Within mBEEF, a (1 0 0) slab of TaMoO4 [#109] (10.3 Å film) (remark: doubtful: it includes the strain energy of another functional's geometry) is found to have a surface energy σ of 1.19 J/m2. Within DFT-r2SCAN, a (1 1 0) slab of TiPdCuIn [#216] (6.7 Å film) is found to have a surface energy σ of 1.56 J/m2.